Simulation summary

With r2SCAN, we obtain for VCrRu10 in P1 a DOS within ~0.4 eV of E_F of 0.899 states/eV per atom and a mixing energy relative to CrRu5 and VRu5 in the Cm structure of -0.303 meV per atom.
With OFR2, we obtain for a neutral Sc vacancy in SrSc2In3 in P4/mmm (24-atom cell) a DOS within ~0.4 eV of E_F of 0.660 states/eV per atom.
With r2SCAN, we obtain for Nb_i⁰ in NaBaNb2O6 in No. 65 (30-atom supercell) a DOS within ~0.4 eV of E_F of 0.243 states/eV per atom.
Calculations on HfNbSe3Te in Pm with r²SCAN+rVV10 yield a DOS within ~0.4 eV of E_F of 0.472 states/eV per atom, a G_Hill of 26.08 GPa, an E_Hill of 63.27 GPa and a VRH Poisson's ratio of 0.213.
With HISS, we obtain for Sr_La⁰ (site 2 of 3) in SrLa3Au4 in No. 123 (32-atom supercell) a DOS within ~0.4 eV of E_F of 0.593 states/eV per atom.
With PBEsol, we obtain for Rh_Pt in MnP-type platinum silicide (x_Rh = 25%) a DOS within ~0.4 eV of E_F of 0.227 states/eV per atom.
Calculations on Fe_Pt in Cr3Si-type V3Pt (1 out of 8) with HSE12s yield a DOS within ~0.4 eV of E_F of 0.709 states/eV per atom.
With r2SCAN, we obtain for Cd_Cu in PtCuZn3 in No. 15 (1 out of 6) a DOS within ~0.4 eV of E_F of 0.268 states/eV per atom.